* trigonal ordered Sn0.5Ge0.5SSe [P3m1], neutral antisite selenium on the germanium sublattice (Se(Ge)), 24-atom cell: GW (G₀W₀@r²SCAN) calculated widest DOS gap near the Fermi level EF 0.971 eV, calculated energy of the lowest unoccupied state relative to the highest occupied state 0.971 eV
* trigonal B6PAs3Sb2 [P3m1]: SCAN+rVV10 calculated widest DOS gap near the Fermi level EF 0.554 eV, calculated energy of the lowest unoccupied state relative to the highest occupied state 0.554 eV